{"formula": "monoclinic HfO₂(1̄11) fluorinated to 18.3 F atoms/nm²", "case": "C atom (bonded to 2 H, O and C; C-O 1.46 Å, C-C 1.50 Å) of intact adsorbed Si(OEt)4, coverage 0.76 per nm²", "xc": "PBEsol ΔSCF on r2SCAN+rVV10 geometries", "remark": "its lab check passed, but had no case like this; the surface is metastable, as it has a lower form; a bond of the surface opens", "BE(C 1s) relative to E_vac of the surface prior to adsorption (single-line experimental calibration) [eV]": 292.80}